shorted metal/Al0.67Sc0.33N/metal structure ((0001)-oriented wurtzite film, Ru(0001) electrodes), 8 cation planes thick, ordered alloy with zigzag chains of the rarer cation, hcp Ru strained to fit the film, abrupt single-domain model, with 2/3 N added for each outermost cation at its top interface, polarized toward the top interface, at the interface that the polarization points toward by r2SCAN+rVV10 (remark: not checked against measurements) → interfacial Al–Ru contact density (Al in the film, Ru in the electrode) 3.6 per nm², minimum distance between Al in the film and Ru in the electrode 3.11 Å, avg. contact length, film Al to electrode Ru 3.15 Å